First-principles data

Q: What does r2SCAN give for trigonal BLaO5Ti (space group P31)?
A: The r2SCAN-calculated ε_inf is 4.15.

Q: What does r2SCAN give for hexagonal rubidium hexafluorogermanate (space group P63mc)?
A: The r2SCAN-calculated ε_inf is 2.02.

Task: estimate the r2SCAN result for tetragonal BaCuFSe (space group P4/nmm).
Answer: r2SCAN-calculated ε_inf 5.42

Q: What does r2SCAN give for TlBa2SbO6 (space group Fm-3m)?
A: The r2SCAN-calculated ε_inf is 5.35.